Simulation summary

Task: estimate the r2SCAN+SOC result for a (111)-oriented surface of Zr$_2$Ir$_6$B (zirconium iridium boride) [Fm$\bar{3}$m, cubic] (9.3 Å slab).
Answer: work function 5.22 eV

Task: estimate the DFT (PBEsol) result for a (110) surface slab of intermetallic NbCu$_2$ (film thickness ~10 Å, {100}-oriented with respect to the parent cubic axes, Co in place of the outermost Cu).
Answer: work function 4.49 eV

Q: What does DFT (PBEsol) give for the (100) intermetallic YRhAu$_2$ surface [I$\bar{4}$m2, tetragonal] (8.3 Å slab)?
A: The work function is 3.85 eV.

Task: estimate the r2SCAN+rVV10 result for the (10-10) surface of Ti6Pb2O [P-3m1] (10.3 Å film).
Answer: work function 4.15 eV

Q: What does DFT (r2SCAN) give for a (10$\bar{1}$0) surface slab of intermetallic Sc$_3$Ir$_2$In$_3$ (film thickness ~13 Å, plane indexed on the ordered lattice, Y replacing the outermost Sc atoms)?
A: The work function is 3.20 eV.

Task: estimate the r2SCAN+D4 result for a (110)-oriented surface of LaCu$_2$F$_6$ (lanthanum copper fluoride) [C2/m, monoclinic] (11.1 Å slab).
Answer: work function 4.70 eV

Task: estimate the hybrid DFT (HSE06) result for the (100) intermetallic BaRhPtIn$_2$ surface [P4/nmm, tetragonal] (9.3 Å slab).
Answer: work function 3.42 eV

Q: What does MS0 give for a (110)-oriented surface of BaAg$_2$Sb$_2$ (barium silver antimonide) [P4/nmm, tetragonal] (4.8 Å slab)?
A: The work function is 3.84 eV.